Within r²SCAN on HSE06 geometries, substitutional Zn paired with an interstitial F atom in diamond cubic elemental silicon (Fd-3m) (charge +1, spin 1, about Cs symmetry, nucleus: Zn with 1 F at 2.09 Å and 3 Si at 2.42 to 2.44 Å, part of the defect, 2.44 Å from the atom with the most spin) (remark: the ground state is unsure; not fully relaxed; sensitive to the k-mesh; the isotropic part lacks core polarization) is found to have an isotropic hyperfine coupling constant of ⁶⁷Zn of -24.1 MHz and an axial component (A∥ − A_iso)/2 of the ⁶⁷Zn hyperfine tensor of -5.16 MHz.
Bi interstitial in a-WN (initially placed in the largest voids and relaxed, averaged over sites) was studied in RPBE on r²SCAN geometries (remark: the same calculation in r2SCAN missed its lab check; a learned potential made the glass; some hops end in hardly any well; other atoms move most in some hops; the glass settled further at some sites; single hops understate the barrier to diffusion), where its lowest single-hop migration barrier equals 2.43 eV and its solution energy at the easiest hop's saddle against bulk Bi equals 4.66 eV.
the gas-phase ion-pair formation e⁻ + MoOCl(OiPr) → MoO(OiPr)⁺ + Cl⁻ + e⁻ was studied in ωB97M-V//ωB97X-D3(BJ) (remark: not checked against measurements), where its thermochemical threshold at 0 K equals 8.24 eV.
Within ωB97M-V//ωB97X-D3(BJ), the gas-phase dissociation LaH2(NH2)⁻ → LaH2 + NH2⁻ (remark: not checked against measurements) is found to have a D(0 K) of 4.07 eV.
penetration of atomic carbon into the silicon-terminated (10-12) surface of NbSi2 (C at 1.0 at./nm², from its strongest binding site on the surface to its strongest within 2.15 Å below it) was studied in BEEF-vdW on rescaled rev-vdW-DF2 geometries (remark: not checked against measurements), where its overall activation energy (no ZPE) equals 1.18 eV.
the wet-etch step in which aqueous OH⁻ breaks the Ge-H bond of SiGe (modeled as the cluster Ge(SiH3)F2-H) (3 extra explicit H2O, [etchant] = 1 M, associative pathway) was studied in ωB97M-V/C-PCM//B3LYP-D4 (remark: this method missed its lab check; rough, as its top isn't a saddle; ωB97M-V's barriers for Ge and SiGe are far above those from measured etch rates), where its overall free-energy barrier ΔG‡ (25 °C, largest climb from the reactants or any earlier minimum) equals 121.2 kJ mol⁻¹ and its log10 k (Eyring, per bond, k in s⁻¹, 25 °C, 1 M etchant) equals -8.4.
A surface Ti atom (bonded to 6 O; 1.4 Å below the adsorbate-free surface's top heavy atom) beside the adsorbed product of the step O-Ti(OiPr)3* + H2O → O-Ti(OH)(OiPr)2* + iPrOH (earlier: Ti(OiPr)4 binds at O-H and loses OiPr as iPrOH) on hydroxylated anatase TiO2(001), with 4.7 terminal OH per nm² (coverage 0.78 per nm²) was studied in r²SCAN+rVV10 (remark: the real surface's full reconstruction is left out; the product may have lower forms), where its shortest Ti-O bond distance equals 1.79 Å and its Ti-O bond length (max) equals 2.38 Å.
Within rev-vdW-DF2 on r²SCAN+rVV10 geometries, one H2O molecule in glassy Ta2O5 (most stable site in a single supercell, center 2.19 Å from the nearest unperturbed host atom, shortest guest–host distance d(H–O) = 2.04 Å) (remark: not checked against measurements; a learned potential made the glass; for the intact gas, which may also react with the glass) is found to have an E_sol (vs. free gas, < 0 if bound) of -0.64 eV.